Calculated properties

perovskite gadolinium chromite by PBE+U -> formation energy from the elements -3.10 eV/atom
RbBiHf$_{2}$O$_{6}$ (Pmc2$_{1}$) by r2SCAN -> net magnetization 0.00 Bohr magnetons per atom
Fe3Al (P63/mmc) by PBE -> maximum local moment m$_{max}$ 2.26 Bohr magnetons, saturation magnetization 1.58 T, absolute value of the spin polarization at E$_{F}$ 52 %, magnetic energy difference ΔE = E$_{other}$ − E$_{FM}$ (lowest-energy other order) 57 meV per magnetic atom; vs experimental value: Fe3Al (phase not stated): ordered moment 1.46 μB (for Fe, Fe_A site, simple-cubic sublattice, neutron diffraction), saturation magnetisation 1.4 T (13 wt% Al)
SmLuO$_{3}$ (Cm) by PBE (remark: 4f moments left out) -> net magnetization 0.00 Bohr magnetons per atom
Ge$_{2}$N$_{2}$ICl (Pc) by rev-vdW-DF2 -> calculated smallest direct bandgap minus fundamental bandgap of an isolated layer 0.00 eV, IP of the freestanding monolayer 6.56 eV, vacuum level offset ΔE$_{vac}$ between the two sides of an isolated layer 0.00 eV, calculated ΔE$_{g}$ (free-standing 1L − bulk) 0.38 eV, net sheet magnetisation of a free-standing layer 0 μB per nm²
9R-BaMnO3 (R-3m) by r2SCAN+rVV10 -> calculated band-gap energy 2.46 eV
EuGa$_{2}$ (Imma) by PBE -> density 7.22 g/cm^3, energy above the lowest-energy combination of other phases -30 meV/atom, cohesive energy 2.97 eV/atom, DOS at E$_{F}$ 0.62 per eV per atom
LiCaAgC$_{4}$ (Cm) by HSE06 -> calculated band-gap energy 3.25 eV